First-principles data

Within DFT-LDA, platinum(IV) oxide (PtO₂) (space group P6₃mc) ((0001) biaxial strain, ε = -1%) is found to have an energy relative to the unstrained cell of 3.282 meV/atom and a mean in-plane stress, positive in tension of -4.856 GPa.